{"compound": "MnGa2O4", "space_group": "Fd-3m", "method": "DFT-r2SCAN", "remark": "not the ground state; doubtful: it includes the strain energy of another functional's geometry", "formation energy [eV per atom]": -2.10}